| crystal | system | method | remark | shortest Mo(adsorbate)-Al(surface) bond length [angstrom] |
|---|---|---|---|---|
| MoO2Cl2 adsorbate on the clean (111) surface of aluminum | adsorbed without dissociation, 0.91/nm² | vdW-DF2 | the slab relaxes otherwise than in r2SCAN+rVV10; partly dissociated, with a bond stretched by over 18%; at best metastable, as a reacted form is lower in r2SCAN+rVV10 | 2.54 |